DFT results

Calculations on La on Al's site next to Y on Al's site in α-Al2O3 (space group R-3c) (charge +2, spin 1, about C1 symmetry, nucleus: Y with 9 O at 2.03 to 2.83 Å, part of the defect, 6.12 Å from the atom with the most spin) with DD-PBE0 on HSE06 geometries (remark: the isotropic part lacks core polarization) yield an isotropic ⁸⁹Y hyperfine coupling a of 3.79 MHz and an axial ⁸⁹Y hyperfine coupling b (A∥ = a + 2b) of -0.17 MHz.
Calculations on N on the O site complexed with N on the O site in C-type yttrium sesquioxide (charge +2, spin 1, about C2 symmetry, nucleus: Y with 5 O at 2.17 to 2.28 Å and 1 N at 2.56 Å, 2.56 Å from the atom with the most spin, mean of 4 alike) with PBEsol on HSE06 geometries (remark: the isotropic part lacks core polarization) yield an isotropic ⁸⁹Y hyperfine coupling a of -10.3 MHz and an axial ⁸⁹Y hyperfine coupling b (A∥ = a + 2b) of -1.38 MHz.
Calculations on Y on the Hf site complexed with a H interstitial in polar orthorhombic hafnium(IV) oxide (space group Pca2<sub>1</sub>, orthorhombic) (charge -1, spin 1/2, about C1 symmetry, nucleus: Y with 7 O at 2.19 to 2.36 Å and 1 H at 2.39 Å, part of the defect, 2.39 Å from the atom with the most spin) with PBEsol on HSE06 geometries (remark: this charge is never the stable one; the electron may be partly the host's own; the isotropic part lacks core polarization) yield an isotropic ⁸⁹Y hyperfine coupling a of 3.66 MHz and an axial ⁸⁹Y hyperfine coupling b (A∥ = a + 2b) of 0.07 MHz.
Calculations on Mg on the Al site complexed with Y on the Al site in wurtzite aluminium nitride (charge +1, spin 1, about C1 symmetry, nucleus: Y with 5 N at 2.14 to 2.83 Å, part of the defect, 2.19 Å from the atom with the most spin) with PBEsol on HSE06 geometries (remark: the isotropic part lacks core polarization) yield an isotropic ⁸⁹Y hyperfine coupling a of 1.91 MHz and an axial ⁸⁹Y hyperfine coupling b (A∥ = a + 2b) of -6.30 MHz.
Calculations on F on the O site complexed with Y on the Zr site in m-zirconium(IV) oxide (charge -1, spin 1/2, on the O site with 3 Zr at a mean 2.09 Å, about C1 symmetry, nucleus: Y with 6 O at 2.16 to 2.34 Å and 1 F at 2.24 Å, part of the defect, 4.24 Å from the atom with the most spin) with DD-PBE0 on HSE06 geometries (remark: hardly checked against measurements for such a metal; the isotropic part lacks core polarization) yield an isotropic ⁸⁹Y hyperfine coupling a of 0.05 MHz and an axial ⁸⁹Y hyperfine coupling b (A∥ = a + 2b) of 0.02 MHz.
With r2SCAN on HSE06 geometries, we obtain for Al on the Si site complexed with Y on the Zr site in zircon (ZrSiO<sub>4</sub>) (charge -1, spin 1/2, about Cs symmetry, nucleus: Y with 8 O at 2.18 to 2.41 Å, part of the defect, 2.3 Å from the atom with the most spin) (remark: the isotropic part lacks core polarization) an isotropic ⁸⁹Y hyperfine coupling a of 4.75 MHz and an axial ⁸⁹Y hyperfine coupling b (A∥ = a + 2b) of 0.22 MHz.
With HSE, we obtain for Y on La's site in hexagonal La2O3 (space group P-3m1) (charge +1, spin 1/2, about C1 symmetry, nucleus: Y with 7 O at 2.19 to 2.92 Å, part of the defect, 2.92 Å from the atom with the most spin) (remark: the isotropic part lacks core polarization) an isotropic ⁸⁹Y hyperfine coupling a of 5.55 MHz and an axial ⁸⁹Y hyperfine coupling b (A∥ = a + 2b) of -0.32 MHz.
With PBEsol on HSE06 geometries, we obtain for Y on the Ti site in anatase (titanium(IV) oxide) (charge 0, spin 1/2, about C2v symmetry, nucleus: Y with 6 O at 2.12 to 2.33 Å, part of the defect, 2.33 Å from the atom with the most spin) (remark: a lower, rearranged state exists; the isotropic part lacks core polarization) an isotropic ⁸⁹Y hyperfine coupling a of 4.01 MHz and an axial ⁸⁹Y hyperfine coupling b (A∥ = a + 2b) of -0.45 MHz.